Crystal & System & Theory & Remark & Standard deviation over sites of the formation energy (charge -1) [eV] \\
\hline
interstitial H in amorphous In-La oxide (In:La = 5:1) & Fermi level at the conduction band minimum, against ½H2 & HSE06 & a learned potential made the glass; not checked against measurements; some of its traps are shallow in r2SCAN, and may ionise in a larger cell & 0.40 \\